| crystal | space group | theory | cell volume per atom [Å³/atom] |
|---|---|---|---|
| Y₂Mg₆Zr | P6/mmm, #191 | DFT-r2SCAN | 25 |
| Ti₅SnSi₂ | I4/mcm, #140 | DFT-r2SCAN | 17 |
| BaIrInGe | P4/nmm, #129 | DFT-r2SCAN | 27 |
| Y₄MgZn₂Ga | R3̄m, #166 | DFT-r2SCAN | 24 |